First-principles data

InGaZnO4 in a low-density amorphous state at 4.75 g/cm³, In atom (neighbours O at 2.10, 2.11, 2.28, 2.29 and 2.32 Å; H at 1.90 Å; nearest metal In at 3.00 Å; 1.9 Å from the defect) at an O vacancy holding one H (charge 0; as H on metal; the missing O was bonded to 2 In and 1 Zn; nearest metals In at 1.6 Å, Zn at 2.4 Å, In at 2.4 Å, Ga at 3.0 Å and In at 3.7 Å) | LAK on r2SCAN geometries (remark: a learned potential made the glass; it may ionize in a larger cell; this form is never the stable one in HSE06) | net s spin on the atom (in its PAW sphere) 0.024 electrons | net p spin on the atom (in its PAW sphere) 0.021 electrons | net d spin on the atom (in its PAW sphere) 0.007 electrons